Relaxed structures from a DFT study of interstitial O near the interface of orthorhombic Hf0.5Zr0.5O2(100) on amorphous Al2O3

They can include metastable forms and reference structures, such as a clean host or a free molecule. Learned potentials proposed many of the starting structures, and made any amorphous part.

A periodic cell (Al54Hf25O182Zr25, charge -2), relaxed in r2SCAN:
286
Lattice="11.3069 0 0 0.0483 11.343 0 0 0 24.4208" pbc="T T T"
O 6.228 1.581 0.095
O 1.418 3.443 0.144
O 7.11 3.967 0.071
O 3.671 8.2 0.097
O 4.499 10.788 0.089
O 4.702 4.49 0.213
O 8.594 6.142 0.159
O 7.478 8.775 0.172
O 8.94 2.193 0.417
O 10.11 10.19 0.419
O 1.834 11.059 0.544
O 11.126 6.375 0.571
Zr 6.438 11.066 0.934
Zr 4.155 6.404 1.041
Zr 1.917 1.699 1.142
Zr 8.881 4.29 1.127
Zr 11.044 8.305 1.109
Hf 1.106 5.064 1.427
Hf 3.222 9.735 1.434
Hf 5.561 3.036 1.453
Hf 7.529 7.236 1.51
Hf 9.875 0.666 1.551
O 3.795 1.828 1.796
O 10.666 3.974 2.024
O 1.506 8.563 2.01
O 8.171 10.987 1.972
O 5.924 6.178 2.239
O 9.464 7.946 2.413
O 0.424 1.157 2.501
O 2.828 5.638 2.526
O 5.078 10.208 2.456
O 7.321 3.419 2.561
O 6.062 1.218 2.703
O 3.845 8.01 2.716
O 1.649 3.397 2.777
O 8.38 5.688 2.779
O 10.549 10.34 2.88
O 0.392 6.321 3.143
O 7.094 8.553 3.109
O 2.64 10.914 3.125
O 9.386 1.793 3.214
O 4.886 3.931 3.213
Zr 4.344 0.641 3.713
Zr 8.811 9.68 3.713
Zr 11.151 2.905 3.782
Zr 2.091 7.438 3.764
Zr 6.596 5.135 3.862
Hf 7.55 1.851 4.073
Hf 3.084 4.096 4.113
Hf 9.886 6.384 4.071
Hf 5.311 8.662 4.075
Hf 0.797 10.908 4.093
O 3.164 2.019 4.612
O 9.988 4.343 4.64
O 0.916 8.86 4.62
O 7.71 11.126 4.623
O 5.428 6.62 4.685
O 0.133 1.288 5.128
O 2.409 5.835 5.125
O 9.206 8.106 5.085
O 4.679 10.397 5.113
O 6.927 3.536 5.185
O 5.791 1.308 5.366
O 1.311 3.558 5.399
O 8.088 5.84 5.359
O 3.54 8.139 5.362
O 10.355 10.376 5.436
O 8.83 2.023 5.825
O 4.337 4.291 5.836
O 11.111 6.567 5.815
O 6.608 8.856 5.792
O 2.072 11.083 5.831
Zr 1.94 1.791 6.409
Zr 8.741 4.091 6.41
Zr 4.214 6.38 6.403
Zr 10.995 8.637 6.408
Zr 6.496 10.908 6.391
Hf 9.969 0.618 6.727
Hf 5.485 2.876 6.747
Hf 0.962 5.15 6.721
Hf 7.755 7.427 6.7
Hf 3.251 9.702 6.737
O 6.077 6.245 7.225
O 3.775 1.707 7.283
O 10.582 3.974 7.282
O 1.53 8.581 7.276
O 8.305 10.82 7.299
O 0.446 1.109 7.734
O 2.731 5.657 7.707
O 9.511 7.95 7.749
O 7.255 3.408 7.756
O 5.037 10.204 7.789
O 6.131 1.156 8.033
O 8.454 5.668 7.957
O 3.893 7.958 7.984
O 10.636 10.201 8.027
O 1.605 3.392 8.054
O 0.374 6.285 8.435
O 7.144 8.501 8.428
O 9.388 1.763 8.477
O 4.884 3.969 8.486
O 2.669 10.803 8.488
Zr 6.622 5.164 9.004
Zr 2.115 7.387 9.016
Zr 4.376 0.579 9.057
Zr 11.1 2.864 9.059
Zr 8.822 9.711 9.093
Hf 9.881 6.384 9.343
Hf 0.81 10.804 9.305
Hf 7.596 1.851 9.422
Hf 3.089 4.012 9.375
Hf 5.375 8.579 9.406
O 5.348 6.531 9.795
O 3.165 1.972 9.919
O 0.912 8.801 9.902
O 7.672 11.176 9.946
O 10.03 4.35 9.97
O 2.441 5.737 10.235
O 0.167 1.182 10.301
O 6.998 3.587 10.34
O 9.296 8.098 10.383
O 8.049 5.89 10.498
O 4.724 10.328 10.485
O 10.266 10.428 10.614
O 5.704 1.355 10.723
O 1.279 3.497 10.74
O 3.508 8.071 10.654
O 6.789 8.9 10.965
O 8.871 2.011 11.152
O 4.34 4.216 11.232
O 11.117 6.572 11.151
O 2.107 10.918 11.165
Zr 1.855 1.554 11.527
Zr 8.599 4.156 11.637
Zr 4.084 6.277 11.631
Zr 11.028 8.741 11.672
Zr 6.472 10.863 11.707
Hf 7.881 7.416 11.947
Hf 0.771 5.056 11.96
Hf 3.349 9.538 12.134
Hf 10.006 0.605 12.172
Hf 5.289 2.724 12.258
O 5.879 6.842 12.3
O 10.421 4.093 12.675
O 2.376 5.89 12.746
O 8.409 10.72 12.673
O 3.392 1.924 12.765
O 1.48 8.499 12.793
O 0.379 1.649 12.923
O 7.079 3.35 12.971
O 8.217 5.667 13.027
O 11.184 10.392 13.026
O 9.643 8.046 13.06
O 5.147 9.834 13.139
O 6.058 0.922 13.222
O 3.794 7.711 13.424
O 7.305 8.303 13.733
O 9.427 1.925 13.917
O 1.367 3.845 13.944
Al 5.592 7.756 13.887
O 2.82 10.414 13.931
Al 10.967 2.955 13.969
Al 8.554 9.544 14.033
Al 2.086 7.144 14.052
Al 2.834 2.795 14.227
O 4.365 3.699 14.179
Al 1.143 9.894 14.246
Al 7.915 2.681 14.354
O 0.3 6.351 14.356
Al 7.615 5.66 14.689
O 5.857 6.012 14.721
Al 6.307 0.354 14.86
Al 10.23 7.466 14.887
Al 4.163 9.919 15.046
O 9.915 9.312 15.125
Al 4.422 5.104 15.213
O 7.627 10.539 15.242
O 1.607 8.392 15.308
O 8.122 4.1 15.389
Al 0.932 5.001 15.41
O 2.731 5.808 15.36
O 6.958 1.818 15.502
O 2.214 1.879 15.482
O 8.766 6.649 15.536
O 5.271 8.52 15.476
O 10.818 3.85 15.585
O 4.928 -0.001 15.815
O 0.707 10.774 15.758
Al 1.592 0.724 16.552
Al 9.397 3.95 16.645
Al 10.923 9.588 16.648
O 3.229 9.904 16.584
O 10.646 7.701 16.661
O 4.331 4.728 16.947
Al 8.204 10.278 16.895
Al 6.145 8.092 16.996
Al 2.17 8.627 17.015
Al 7.332 1.994 17.189
O 9.089 2.295 17.293
O 1.134 5.255 17.258
O 7.919 8.569 17.273
O 6.385 6.418 17.393
Al 9.09 7.043 17.358
Al 2.898 5.652 17.478
O 9.808 10.769 17.451
Al 4.338 10.983 17.518
O 7.306 0.288 17.726
O 0.452 1.304 17.799
O 9.204 5.217 17.831
O 3.121 7.37 17.769
O 2.803 0.631 17.883
O 6.492 3.263 17.894
Al 5.834 4.853 17.912
O 5.416 9.423 17.917
O 0.8 9.225 18.027
Al 10.079 1.085 18.23
Al 0.255 5.866 18.704
O 5.092 0.258 19.045
O 10.201 7.032 18.98
Al 1.657 1.096 19.191
O 3.124 5.349 19.296
Al 6.958 0.135 19.454
O 1.302 7.021 19.535
Al 0.106 8.361 19.483
Al 5.058 9.263 19.608
O 10.227 2.152 19.74
O 1.713 2.852 19.746
O 5.756 4.922 19.694
Al 3.109 7.27 19.744
O 7.819 6.814 19.765
O 3.267 9.255 19.847
O 8.832 0.264 19.942
O 10.9 4.736 19.872
Al 9.126 5.353 19.909
O 4.979 7.525 19.903
O 0.568 11.251 20.101
Al 3.085 3.897 20.245
O 9.854 9.081 20.208
O 6.877 1.706 20.288
O 8.171 3.868 20.278
Al 4.458 1.092 20.446
O 4.471 2.835 20.359
Al 0.118 3.193 20.411
Al 6.225 6.429 20.361
O 6.528 10.025 20.372
O 2.793 0.574 20.537
Al 6.307 3.422 20.476
Al 8.638 2.125 20.571
Al 10.265 10.727 20.715
Al 2.093 10.267 20.775
Al 8.815 7.793 20.86
O 0.873 8.951 21.064
O 9.377 6.252 21.586
O 3.095 7.191 21.823
O 2.528 4.339 21.935
O 5.064 0.336 21.963
O 0.253 2.762 22.123
O 6.356 6.243 22.105
O 7.895 8.663 22.114
Al 6.365 10.345 22.113
O 8.78 2.1 22.345
O 6.294 3.505 22.294
O 2.869 10.128 22.419
O 0.481 6.441 22.497
Al 0.265 8.195 22.513
O 5.38 8.916 22.547
O 10.326 10.592 22.461
Al 2.138 5.954 22.643
Al 3.663 8.577 22.787
Al 1.829 3.01 22.904
Al 3.692 0.182 23.103
Al 6.651 7.776 23.114
Al 10.051 6.086 23.312
O 2.777 1.639 23.386
Al 7.369 2.478 23.43
Al 10.207 2.513 23.386
Al 6.059 4.967 23.407
O 10.002 8.055 23.41
O 7.49 10.906 23.368
Al 8.889 9.599 23.465
O 10.004 4.269 23.722
O 0.941 9.053 23.857
Al 0.286 10.755 23.86
O 11.17 1.176 24.252
O 2.429 5.868 24.381
O 5.962 6.712 24.363

A periodic cell (Al54Hf25O182Zr25, charge -1, net moment 1 μB), relaxed in r2SCAN:
286
Lattice="11.3069 0 0 0.0483 11.343 0 0 0 24.4208" pbc="T T T"
O 7.11 3.951 0.018
O 6.189 1.595 0.07
O 3.615 8.179 0.109
O 7.528 8.688 0.117
O 4.479 10.781 0.098
O 1.374 3.399 0.161
O 4.693 4.481 0.214
O 8.614 6.114 0.15
O 10.083 10.074 0.385
O 9.015 2.178 0.532
O 11.124 6.442 0.515
O 1.808 10.977 0.526
Zr 6.425 11.096 0.93
Zr 1.908 1.641 1.133
Zr 8.863 4.245 1.143
Zr 4.139 6.386 1.054
Zr 11.101 8.312 1.23
Hf 1.072 5.061 1.421
Hf 5.539 3.04 1.45
Hf 7.549 7.206 1.502
Hf 3.252 9.729 1.458
Hf 9.879 0.606 1.55
O 3.786 1.82 1.788
O 8.167 10.941 1.961
O 10.648 4.042 2.075
O 1.55 8.59 2.065
O 5.932 6.147 2.217
O 9.442 7.911 2.414
O 0.416 1.127 2.495
O 7.309 3.404 2.548
O 2.797 5.63 2.528
O 5.094 10.204 2.463
O 6.066 1.212 2.686
O 3.868 7.99 2.723
O 1.63 3.387 2.776
O 8.37 5.664 2.79
O 10.575 10.259 2.864
O 0.377 6.401 3.096
O 7.095 8.53 3.099
O 2.647 10.932 3.118
O 9.397 1.749 3.223
O 4.875 3.926 3.21
Zr 4.353 0.638 3.718
Zr 8.801 9.65 3.709
Zr 11.147 2.884 3.783
Zr 2.117 7.427 3.791
Zr 6.59 5.123 3.865
Hf 7.559 1.837 4.069
Hf 3.071 4.079 4.111
Hf 9.884 6.362 4.072
Hf 5.328 8.655 4.083
Hf 0.806 10.89 4.102
O 3.169 2.014 4.614
O 0.945 8.853 4.647
O 7.715 11.112 4.615
O 10.003 4.33 4.656
O 5.436 6.611 4.681
O 0.144 1.271 5.13
O 2.41 5.819 5.127
O 9.217 8.088 5.088
O 4.685 10.388 5.113
O 6.939 3.523 5.179
O 5.8 1.299 5.359
O 1.31 3.547 5.404
O 8.097 5.824 5.372
O 3.554 8.124 5.374
O 10.366 10.363 5.439
O 8.837 2.01 5.828
O 4.347 4.285 5.829
O 11.127 6.557 5.812
O 6.629 8.846 5.786
O 2.086 11.076 5.828
Zr 1.944 1.783 6.411
Zr 8.753 4.078 6.417
Zr 4.231 6.361 6.408
Zr 11.003 8.627 6.418
Zr 6.511 10.901 6.39
Hf 9.974 0.603 6.736
Hf 5.497 2.871 6.742
Hf 0.968 5.14 6.729
Hf 7.773 7.417 6.704
Hf 3.26 9.695 6.738
O 6.091 6.239 7.227
O 3.784 1.711 7.283
O 10.59 3.976 7.295
O 1.537 8.579 7.298
O 8.316 10.806 7.307
O 0.453 1.099 7.736
O 2.739 5.654 7.71
O 7.263 3.407 7.76
O 9.525 7.938 7.766
O 5.049 10.198 7.78
O 6.149 1.152 8.023
O 8.463 5.665 7.986
O 3.909 7.952 7.989
O 1.614 3.382 8.053
O 10.64 10.192 8.052
O 7.157 8.5 8.416
O 9.4 1.767 8.477
O 4.897 3.97 8.479
O 0.384 6.284 8.455
O 2.679 10.804 8.487
Zr 4.387 0.585 9.046
Zr 6.637 5.158 9.011
Zr 2.133 7.384 9.02
Zr 11.11 2.857 9.064
Zr 8.815 9.698 9.119
Hf 0.825 10.804 9.307
Hf 7.608 1.86 9.42
Hf 3.101 3.997 9.371
Hf 9.899 6.381 9.365
Hf 5.392 8.586 9.392
O 5.373 6.538 9.793
O 3.175 1.958 9.936
O 0.939 8.805 9.936
O 10.05 4.358 9.983
O 7.708 11.194 9.951
O 2.444 5.726 10.238
O 0.187 1.173 10.303
O 7.018 3.595 10.35
O 9.343 8.098 10.426
O 8.065 5.899 10.547
O 4.747 10.33 10.454
O 3.525 8.068 10.649
O 5.73 1.364 10.698
O 1.292 3.475 10.726
O 10.273 10.432 10.652
O 6.882 8.915 10.925
O 8.894 2.023 11.162
O 4.362 4.219 11.198
O 11.132 6.594 11.214
O 2.128 10.909 11.193
Zr 1.853 1.539 11.55
Zr 4.141 6.274 11.609
Zr 8.622 4.163 11.665
Zr 11.071 8.762 11.686
Zr 6.476 10.871 11.689
Hf 0.828 5.045 11.926
Hf 7.907 7.431 11.964
Hf 3.395 9.521 12.144
Hf 9.991 0.597 12.195
Hf 5.315 2.735 12.225
O 5.949 6.853 12.296
O 10.443 4.125 12.655
O 2.437 5.852 12.732
O 8.378 10.737 12.728
O 3.384 1.989 12.772
O 0.347 1.647 12.937
O 1.49 8.478 12.879
O 7.09 3.37 12.966
O 5.263 9.685 12.966
O 8.347 5.726 13.103
O 11.179 10.397 13.066
O 5.94 0.915 13.212
O 9.677 8.145 13.186
O 3.849 7.66 13.345
Al 5.596 7.862 13.845
O 9.386 1.992 13.948
Al 10.936 2.985 13.946
O 1.352 3.859 13.855
O 7.362 8.221 13.857
O 2.863 10.399 13.94
O 4.469 3.773 14.117
Al 2.218 7.085 14.054
Al 8.427 9.62 14.125
Al 2.896 2.951 14.176
Al 1.146 9.847 14.257
Al 7.87 2.747 14.399
O 0.446 6.31 14.425
Al 7.713 5.84 14.749
Al 10.324 7.327 14.667
O 5.943 6.11 14.767
Al 6.109 0.403 14.878
Al 4.549 5.134 15.206
O 11.301 8.69 15.316
Al 3.881 9.798 15.302
O 7.345 10.533 15.277
O 8.074 4.202 15.414
Al 1.035 4.897 15.412
O 2.819 5.689 15.361
O 2.227 8.355 15.35
O 6.873 1.852 15.51
O 5.174 8.536 15.482
O 9.549 9.808 15.489
O 2.314 2.308 15.615
O 10.812 3.89 15.583
O 9.021 6.691 15.701
O 0.874 11.049 15.686
O 4.726 0.004 15.816
Al 1.691 1.032 16.537
Al 9.366 4.027 16.636
Al 11.024 10.041 16.588
Al 8.307 10.328 16.826
O 3.138 9.975 16.897
O 4.526 4.864 16.965
Al 6.156 8.214 16.956
Al 2.21 8.574 17.124
Al 7.327 1.98 17.197
O 9.082 2.354 17.212
O 1.203 5.22 17.236
O 7.89 8.661 17.322
O 6.69 6.497 17.374
Al 2.98 5.6 17.494
O 9.877 10.952 17.615
Al 4.315 11.107 17.571
O 7.37 0.297 17.75
Al 8.579 6.932 17.667
O 0.504 1.493 17.78
O 3.146 7.312 17.848
O 2.846 0.856 17.881
Al 6.029 4.881 17.897
O 0.69 9.163 17.857
O 5.385 9.452 17.919
O 6.494 3.218 17.977
O 8.943 5.097 17.973
Al 10.145 1.275 18.155
O 10.34 7.123 18.296
Al 0.247 5.838 18.609
O 5.108 0.336 19.014
Al 1.67 1.122 19.207
O 3.117 5.307 19.328
Al 0.04 8.327 19.328
Al 6.934 0.076 19.463
O 1.227 6.988 19.513
Al 5 9.204 19.585
O 5.889 4.975 19.656
O 7.983 6.833 19.721
O 10.144 2.072 19.769
O 1.651 2.844 19.821
O 10.833 4.705 19.752
Al 3.078 7.207 19.789
O 3.226 9.189 19.85
Al 9.032 5.143 19.943
O 4.996 7.477 19.892
O 0.559 11.217 20.02
O 8.694 0.128 20.191
O 9.839 8.906 20.156
O 4.45 2.846 20.321
O 8.13 3.693 20.325
Al 3.041 3.865 20.282
O 6.779 1.628 20.369
Al 0.031 3.173 20.418
Al 6.276 3.388 20.405
Al 6.322 6.479 20.354
O 6.391 10.004 20.355
O 2.812 0.538 20.511
Al 4.495 1.096 20.463
Al 8.563 1.942 20.667
Al 2.066 10.246 20.748
Al 10.248 10.609 20.662
O 0.839 8.937 20.981
Al 8.908 7.706 21.143
O 9.326 5.996 21.556
O 3.053 7.155 21.819
O 5.028 0.311 21.991
O 2.505 4.287 21.968
O 7.748 8.723 22.045
O 0.17 2.744 22.128
O 6.439 6.271 22.087
Al 6.342 10.295 22.1
O 6.189 3.55 22.241
O 8.698 2.07 22.435
O 0.467 6.352 22.444
Al 0.272 8.114 22.412
O 2.79 10.097 22.423
O 10.317 10.558 22.421
O 5.305 8.904 22.577
Al 2.124 5.897 22.659
Al 3.602 8.553 22.8
Al 1.756 2.965 22.912
O 9.868 7.983 22.911
Al 3.648 0.143 23.102
Al 6.598 7.791 23.124
Al 7.208 2.508 23.33
Al 10.054 5.998 23.29
O 2.713 1.593 23.38
Al 10.157 2.46 23.443
Al 6.045 4.993 23.394
Al 8.859 9.588 23.409
O 7.442 10.873 23.395
O 10.03 4.223 23.774
O 0.822 8.926 23.839
Al 0.257 10.672 23.822
O 11.147 1.089 24.233
O 5.912 6.69 24.334
O 2.411 5.836 24.387

A periodic cell (Al54Hf25O182Zr25, charge -1, net moment 1 μB), relaxed in r2SCAN:
286
Lattice="11.3069 0 0 0.0483 11.343 0 0 0 24.4208" pbc="T T T"
O 6.235 1.597 0.081
O 1.433 3.446 0.147
O 7.125 3.976 0.062
O 8.609 6.142 0.145
O 3.694 8.205 0.102
O 7.514 8.757 0.147
O 4.522 10.787 0.093
O 4.719 4.495 0.198
O 8.956 2.199 0.419
O 10.125 10.185 0.413
O 1.853 11.065 0.542
O 11.143 6.38 0.556
Zr 6.445 11.091 0.941
Zr 4.168 6.402 1.034
Zr 1.927 1.7 1.149
Zr 8.893 4.294 1.12
Zr 11.057 8.304 1.116
Hf 5.567 3.048 1.442
Hf 1.115 5.068 1.421
Hf 3.234 9.739 1.438
Hf 7.548 7.24 1.503
Hf 9.884 0.664 1.55
O 3.806 1.832 1.8
O 10.675 3.981 2.022
O 1.515 8.573 2.015
O 8.181 10.981 1.969
O 5.937 6.186 2.222
O 9.466 7.947 2.407
O 0.429 1.157 2.502
O 2.832 5.643 2.521
O 5.085 10.216 2.462
O 7.325 3.425 2.554
O 6.073 1.221 2.691
O 3.851 8.013 2.717
O 1.654 3.399 2.776
O 8.388 5.689 2.771
O 10.555 10.336 2.877
O 0.392 6.333 3.135
O 7.096 8.553 3.103
O 2.645 10.92 3.126
O 9.388 1.793 3.211
O 4.889 3.94 3.207
Zr 4.35 0.645 3.708
Zr 8.812 9.682 3.709
Zr 11.153 2.906 3.778
Zr 2.096 7.44 3.761
Zr 6.6 5.138 3.852
Hf 7.553 1.855 4.068
Hf 3.086 4.097 4.108
Hf 9.889 6.383 4.068
Hf 5.314 8.664 4.071
Hf 0.8 10.907 4.09
O 3.165 2.02 4.613
O 9.988 4.344 4.641
O 0.917 8.86 4.624
O 7.707 11.128 4.621
O 5.426 6.617 4.681
O 0.131 1.286 5.127
O 2.407 5.833 5.122
O 9.204 8.104 5.083
O 4.676 10.397 5.115
O 6.925 3.539 5.181
O 5.789 1.31 5.359
O 1.306 3.557 5.395
O 8.084 5.841 5.358
O 3.538 8.138 5.362
O 10.348 10.375 5.431
O 8.825 2.024 5.825
O 4.331 4.289 5.838
O 11.109 6.566 5.816
O 6.606 8.855 5.793
O 2.067 11.082 5.834
Zr 1.936 1.789 6.402
Zr 8.733 4.091 6.405
Zr 4.206 6.376 6.395
Zr 10.988 8.636 6.399
Zr 6.488 10.908 6.383
Hf 9.963 0.616 6.719
Hf 5.479 2.872 6.741
Hf 0.954 5.145 6.716
Hf 7.746 7.424 6.697
Hf 3.244 9.698 6.733
O 6.068 6.245 7.229
O 3.77 1.702 7.284
O 10.573 3.97 7.286
O 1.52 8.58 7.282
O 8.297 10.817 7.299
O 0.437 1.106 7.733
O 2.72 5.654 7.707
O 7.245 3.406 7.757
O 9.501 7.948 7.752
O 5.03 10.197 7.792
O 6.126 1.15 8.027
O 1.6 3.384 8.048
O 8.443 5.662 7.96
O 3.879 7.952 7.983
O 10.626 10.196 8.021
O 0.358 6.278 8.439
O 7.132 8.496 8.437
O 9.378 1.758 8.48
O 4.875 3.96 8.491
O 2.66 10.795 8.494
Zr 4.367 0.573 9.049
Zr 11.094 2.854 9.047
Zr 6.603 5.162 9.001
Zr 2.098 7.379 9.005
Zr 8.813 9.711 9.078
Hf 9.862 6.387 9.336
Hf 0.797 10.8 9.296
Hf 7.581 1.847 9.414
Hf 3.079 3.998 9.369
Hf 5.352 8.574 9.397
O 5.323 6.525 9.801
O 3.156 1.958 9.923
O 0.888 8.789 9.907
O 10.04 4.352 9.989
O 7.661 11.169 9.95
O 2.412 5.72 10.238
O 0.153 1.174 10.3
O 6.987 3.581 10.345
O 9.268 8.101 10.39
O 8.032 5.885 10.496
O 4.695 10.322 10.498
O 10.259 10.426 10.613
O 5.696 1.348 10.718
O 1.271 3.47 10.725
O 3.47 8.061 10.653
O 6.748 8.896 10.974
O 8.854 2.009 11.161
O 4.321 4.212 11.243
O 11.09 6.576 11.158
O 2.058 10.893 11.176
Zr 1.843 1.538 11.526
Zr 8.594 4.147 11.626
Zr 4.044 6.269 11.632
Zr 11.006 8.738 11.655
Zr 6.462 10.856 11.695
Hf 0.746 5.035 11.907
Hf 7.835 7.414 11.931
Hf 3.308 9.525 12.129
Hf 9.991 0.602 12.167
Hf 5.283 2.717 12.246
O 5.848 6.844 12.3
O 10.419 4.099 12.694
O 8.403 10.691 12.662
O 3.389 1.91 12.757
O 2.308 5.878 12.754
O 1.42 8.478 12.829
O 0.367 1.64 12.923
O 7.063 3.363 12.983
O 8.215 5.669 13.016
O 9.606 8.02 13.064
O 11.101 10.361 13.075
O 6.069 0.911 13.213
O 5.098 9.825 13.168
O 3.753 7.685 13.398
O 7.282 8.318 13.742
O 9.421 1.928 13.922
Al 5.554 7.792 13.864
O 2.752 10.399 13.918
Al 10.962 2.951 13.988
O 1.36 3.816 14.001
Al 8.589 9.518 14.029
Al 2.057 7.132 14.066
Al 2.829 2.755 14.236
O 4.353 3.677 14.189
Al 1.081 9.855 14.271
Al 7.911 2.683 14.353
O 0.252 6.344 14.476
Al 7.565 5.625 14.644
O 5.832 6.03 14.713
Al 6.345 0.346 14.844
Al 10.116 7.356 14.776
Al 4.13 9.978 15.005
Al 4.413 5.103 15.179
O 9.966 9.127 15.186
O 7.713 10.572 15.219
O 8.101 4.1 15.397
O 2.729 5.795 15.366
O 1.577 8.354 15.353
O 2.245 1.79 15.471
O 6.961 1.818 15.501
Al 0.935 4.97 15.452
O 8.697 6.621 15.528
O 5.155 8.517 15.46
O 10.8 3.854 15.63
O 0.645 10.745 15.778
O 5.016 11.333 15.804
O 3.16 10.015 16.54
Al 1.62 0.65 16.558
Al 9.367 3.977 16.675
Al 10.884 9.598 16.733
O 4.431 4.839 16.931
Al 8.152 10.315 16.909
O 10.181 7.831 17.029
Al 5.992 8.143 16.977
Al 2.223 8.647 17.002
Al 7.333 2.004 17.186
O 7.705 8.659 17.23
O 9.085 2.31 17.313
O 1.189 5.28 17.286
O 6.588 6.463 17.346
Al 8.522 6.961 17.38
Al 2.96 5.692 17.462
O 9.765 10.79 17.451
Al 4.341 11.023 17.512
O 7.268 0.31 17.731
O 3.216 7.409 17.746
O 0.47 1.259 17.798
O 2.836 0.669 17.905
O 6.489 3.267 17.893
Al 5.927 4.882 17.888
O 9.05 5.219 17.874
O 5.289 9.454 17.907
O 0.817 9.145 17.999
Al 10.091 1.098 18.226
Al 0.458 5.816 18.825
O 10.402 6.935 19.026
O 5.1 0.245 19.08
Al 1.681 1.095 19.198
O 3.176 5.344 19.273
Al 6.984 0.162 19.473
Al 0.18 8.329 19.508
O 7.908 6.901 19.649
O 1.447 7.042 19.589
Al 5.071 9.345 19.624
O 10.259 2.135 19.746
O 1.745 2.85 19.74
O 5.846 4.985 19.657
Al 3.215 7.299 19.783
O 8.85 0.263 19.938
O 10.962 4.683 19.874
Al 9.208 5.349 19.855
O 5.07 7.574 19.86
O 3.296 9.26 19.892
O 0.603 11.234 20.095
Al 3.114 3.899 20.238
O 9.906 9.07 20.152
O 6.909 1.735 20.283
O 4.517 2.865 20.339
O 8.222 3.885 20.272
Al 6.323 6.486 20.337
Al 0.158 3.147 20.436
O 6.57 10.042 20.369
Al 4.479 1.119 20.464
Al 6.353 3.46 20.456
O 2.814 0.592 20.562
Al 8.668 2.138 20.575
Al 10.291 10.716 20.699
Al 2.118 10.279 20.806
Al 8.868 7.817 20.852
O 0.903 8.954 21.085
O 9.401 6.257 21.539
O 3.176 7.182 21.829
O 2.548 4.341 21.922
O 5.094 0.348 21.968
O 0.287 2.738 22.14
O 6.456 6.271 22.069
O 7.932 8.686 22.087
Al 6.401 10.359 22.116
O 8.799 2.104 22.346
O 6.322 3.539 22.273
O 2.898 10.132 22.439
O 10.348 10.585 22.448
O 0.513 6.443 22.476
Al 0.294 8.194 22.528
O 5.418 8.926 22.538
Al 2.173 5.96 22.634
Al 3.708 8.585 22.797
Al 1.862 3.017 22.914
Al 3.721 0.192 23.113
Al 6.695 7.788 23.105
Al 10.069 6.086 23.297
O 2.812 1.65 23.396
Al 7.381 2.495 23.419
Al 10.225 2.512 23.394
Al 6.093 4.993 23.394
O 10.02 8.048 23.385
O 7.516 10.911 23.379
Al 8.915 9.605 23.46
O 10.024 4.273 23.709
O 0.959 9.053 23.87
Al 0.303 10.756 23.863
O 11.181 1.172 24.257
O 5.967 6.707 24.324
O 2.443 5.87 24.372
